{"formula": "trigonal GaIn2ScN4", "sg": "P3m1", "case": "biaxially strained by +1.2% in the (0001) plane", "xc": "CHGNet 0.3.0 (machine-learned potential)", "energy relative to the unstrained cell [meV/atom]": 1.856, "mean in-plane stress, positive in tension [GPa]": 1.678}
{"formula": "trigonal AlInPAs", "sg": "P3m1", "case": "uniaxial strain ε = +1.5% along [11-20]", "xc": "GFN1-xTB (tight binding)", "lowest optical phonon at the zone centre (negative if imaginary) [cm⁻¹]": 22.67}
{"formula": "tetragonal lithium calcium germanate", "sg": "I-42m", "xc": "PBEsol", "remark": "without LO-TO splitting", "highest zone-center phonon frequency [cm⁻¹]": 702}
{"formula": "CuZnAs", "sg": "F-43m", "case": "-2% biaxial strain in the (001) plane", "xc": "PBE", "density of states within about 0.2 eV of the Fermi level [states/eV per atom]": 0.121, "energy relative to the unstrained cell [meV/atom]": 2.971, "mean in-plane stress, positive in tension [GPa]": -1.418}
{"formula": "monoclinic aluminum trichloride", "sg": "C2/m", "case": "uniaxial [010] strain of +1%, laterally clamped", "xc": "GW (G₀W₀@PBE)", "calculated band gap [eV]": 7.87}
{"formula": "trigonal SnHfSSe3", "sg": "P3m1", "xc": "PBE+D3(BJ)", "lowest optical phonon at the zone centre (negative if imaginary) [cm⁻¹]": 24.82}
{"formula": "bct elemental tin", "sg": "I4/mmm", "xc": "PBEsol", "bulk modulus [GPa]": 52, "measured": "bulk modulus = 56.65 GPa (body-centered tetragonal, high-pressure phase, extrapolated to zero pressure, diamond anvil XRD)"}
{"formula": "rhombohedral Nb2LiKO6", "sg": "R32", "case": "at 6 gigapascals", "xc": "HSE06@PBE", "calculated band gap [eV]": 3.92}
{"formula": "trigonal Mg5PbSeTe5", "sg": "P3m1", "xc": "PBE", "calculated band gap [eV]": 1.51}
{"formula": "orthorhombic In3P2As", "sg": "Pmm2", "xc": "r2SCAN", "lattice constant a [Å]": 4.224, "lattice constant b [Å]": 12.68, "lattice constant c [Å]": 5.965, "density [g/cm³]": 5.004, "mean distance to the nearest neighbour [Å]": 2.573}
{"formula": "tetragonal Sn2InCuP4", "sg": "I-4", "case": "uniaxial strain ε = +2.4% along [001]", "xc": "HSE06+D3(BJ)", "calculated band gap [eV]": 0.93}
{"formula": "orthorhombic GeSiO4", "sg": "Cmmm", "xc": "GW (G₀W₀@PBE)", "calculated band gap [eV]": 5.05}